Simulation summary

When HF* → F* + H* on F-precovered Rh(111) (11.9 F atoms/nm²) (surface cell area 1.01 nm²) is calculated with harmonic transition-state theory on rev-vdW-DF2 (remark: this method missed its lab check on clean surfaces' barriers; the barrier may be too high, as the path starts above the reactants' lowest state; a lower path, on which other bonds change too, may exist; only an estimate, as no saddle converged), the log10 of the backward rate constant in s⁻¹ (300 °C, per site at unit coverages) is 11.2 and the log10 of the reaction probability per collision from the gas (300 °C, if the layer doesn't block it) is -18.8.
When the Si2H6* → 2 SiH3* step on the Si-terminated NbSi2(10-12) surface at a precoverage of 7.8 CH3O per nm² (surface cell area 1.53 nm²) is calculated with harmonic transition-state theory on rev-vdW-DF2 (remark: this method missed its lab check on clean surfaces' barriers; the surface itself rearranges; the layer rearranges into a higher form than its reference, and a lower one may exist; the barrier may be too low, as DFT didn't follow the whole path), the log10 of the backward rate constant in s⁻¹ (300 °C, per site at unit coverages) is -8.5.
We ran harmonic transition-state theory on r²SCAN+rVV10//rev-vdW-DF2 on the reaction O3* → O2* + O* on Ir(211) precovered with 1.8 CH2CHCH2 per nm² (1.09 nm² cell) (remark: the same calculation in rev-vdW-DF2 missed its lab check on clean surfaces' barriers; no saddle, as the path falls straight to the products) and found that its log10 of the backward rate constant in s⁻¹ (300 °C, per site at unit coverages) is -12.2 and its log10 of the reaction probability per collision from the gas (300 °C, if the layer doesn't block it) is 0.0.
We ran harmonic transition-state theory on optB88-vdW//rev-vdW-DF2 on the reaction MoCp2* + H* → Mo(Cp)* + CpH* on Si-terminated hexagonal MoSi2(10-11) (remark: the same calculation in rev-vdW-DF2 missed its lab check on barriers; the path may rise further; only an estimate, as no saddle converged) and found that its log10 of the backward rate constant in s⁻¹ (300 °C, per site at unit coverages) is -1.8.
When the dissociation of adsorbed AlH(CH3)2 into adsorbed Al(CH3)2 and H on the Ta-covered, Al-terminated Al3Ta(110) surface (17.9 Ta nm⁻²) (surface cell area 1.4 nm²) is calculated with harmonic transition-state theory on r²SCAN+rVV10//rev-vdW-DF2 (remark: the same calculation in rev-vdW-DF2 missed its lab check on clean surfaces' barriers), the log10 of the backward rate constant in s⁻¹ (300 °C, per site at unit coverages) is 5.1 and the log10 of the reaction probability per collision from the gas (300 °C) is 0.0.
We ran harmonic transition-state theory on r²SCAN+rVV10//rev-vdW-DF2 on the surface reaction Si3H8* → SiH3SiH2SiH2* + H* on CsCl-type RuSi (110), Ru/Si-terminated, carrying 7.2 Cl per nm² beforehand (surface cell area 0.97 nm²) (remark: the same calculation in rev-vdW-DF2 missed its lab check on clean surfaces' barriers; the surface itself rearranges; the layer rearranges into a higher form than its reference, and a lower one may exist; the barrier may be too high, as the path starts above the reactants' lowest state; the saddle has no imaginary mode on a rigid slab; the saddle is mainly another motion than the bond's breaking) and found that its log10 of the backward rate constant in s⁻¹ (300 °C, per site at unit coverages) is 11.7.
We ran harmonic transition-state theory on RPBE//rev-vdW-DF2 on SiClI3_ad → SiI3_ad + Cl_ad on TiSi2(021) (C49 phase, Si termination, axes b > c > a) (remark: the surface itself rearranges; an adsorbate has partly split; the path may rise further; only an estimate, as no saddle converged; further bonds break past the saddle) and found that its log10 of the backward rate constant in s⁻¹ (300 °C, per site at unit coverages) is 2.7.
When the reaction Pt(CH2)(CH3)(cod)* → Pt(CH3)(cod)* + CH2* on Pt(111) (cod: 1,5-cyclooctadiene) is calculated with harmonic transition-state theory on r²SCAN+rVV10//rev-vdW-DF2 (remark: the same calculation in rev-vdW-DF2 missed its lab check on barriers), the log10 of the backward rate constant in s⁻¹ (300 °C, per site at unit coverages) is 5.4.
When the reaction Ru(EtCp)(dmpd)* → Ru(cyclo[C(CH2CH3)CCHCHCH])(dmpd)* + H* on Ru(10-15) (dmpd: 2,4-dimethylpentadienyl) is calculated with harmonic transition-state theory on optB88-vdW//rev-vdW-DF2 (remark: the same calculation in rev-vdW-DF2 missed its lab check on barriers; an adsorbate's ring lies on the surface, and has nearly left its metal; the barrier may be far too high, as the path may not begin at the reactant's lowest pose; no saddle, as the path falls straight to the products), the log10 of the backward rate constant in s⁻¹ (300 °C, per site at unit coverages) is -3.0.
We ran harmonic transition-state theory on r²SCAN+rVV10//rev-vdW-DF2 on the reaction AlH(CH3)2Cl* + TiCl3* → Ti(CH3)Cl3* + AlH(CH3)Cl* on Al-terminated Al3Ti(110) (remark: the same calculation in rev-vdW-DF2 missed its lab check on barriers; a lower path, on which other bonds change too, may exist) and found that its log10 of the backward rate constant in s⁻¹ (300 °C, per site at unit coverages) is 2.3.
When the reaction Ni(CH2CHCH2)(Cp)* → Ni(cyclo[CCHCHCHCH])(CH2CHCH2)* + H* on Al/Ni-terminated NiAl(110) is calculated with harmonic transition-state theory on RPBE//rev-vdW-DF2 (remark: an adsorbate's ring lies on the surface, and has nearly left its metal), the log10 of the backward rate constant in s⁻¹ (300 °C, per site at unit coverages) is 2.7.
When the reaction H2* → 2 H* on Ni-terminated δ-Ni2Si(100) (axes b < a < c) precovered with 13.4 Si per nm² (surface cell area 1.05 nm²) is calculated with harmonic transition-state theory on RPBE//rev-vdW-DF2 (remark: the surface itself rearranges), the log10 of the backward rate constant in s⁻¹ (300 °C, per site at unit coverages) is -4.3.